compound; system; theory; remark; mean ICOHP of the intact back bonds to Hf before the modification (lifted surface O bonded to 2 H of the added atoms) [eV]; mean ICOHP of the intact back bonds to Hf after the modification (lifted surface O bonded to 2 H of the added atoms) [eV]
restructured surface of fluorine-containing amorphous HfO2 following uptake of 5.0 HF per nm²; 1.20 nm² cell; r2SCAN+rVV10; "a rebuilt layer, which a real surface needn't reach; from a provisional projection; one patch of a glass that a learned potential made"; -7.12; -3.75